Calculated properties

wurtzite AlN in P63mc, Be on Al's site next to a vacancy of N, charge +1, spin 1/2, about Cs symmetry | HSE06 | net spin on all the Al atoms: 0.68 electrons | net spin on all the Be atoms: 0.05 electrons | net spin on all the N atoms: 0.27 electrons